Within r2SCAN meta-GGA, MnP-type CoP is found to have a calculated VBM–CBM gap of 0.00 eV.
As measured, Si3N4 (amorphous) has a band gap of 5.0 eV (stoichiometric). β-Si3N4 was studied in HSE06 hybrid DFT, where its calculated VBM–CBM gap equals 5.77 eV.